Calculated properties

At the DFT-HSE06 level, Si_F in CaF₂ (Fm3̄m, #225) shows an emission width at 300 K (hole capture at charge +2) of 0.97 eV.